| Formula | Case | Functional | Remark | O 1s core-level binding energy shift relative to the O average in the defect-free film [eV] |
|---|---|---|---|---|
| amorphous InGaZnO$_{4}$ (a-InGaZnO$_{4}$) | O atom (neighbours Ga at 1.89 Å (which has 4 O), Zn at 1.98 Å (4 O), Zn at 2.07 Å (4 O), In at 2.24 Å (5 O); 3.23 Å from the defect) at an O vacancy (charge +2; the missing O was bonded to 1 In, 1 Ga and 1 Zn; nearest metals Zn at 2.0 Å, Ga at 2.3 Å, In at 2.5 Å, Ga at 3.1 Å and Ga at 3.3 Å) | LAK ΔSCF on r2SCAN geometries | not checked against measurements; a learned potential made the glass; without the cell's charged background, about 0.2 eV higher per unit of positive charge | 0.80 |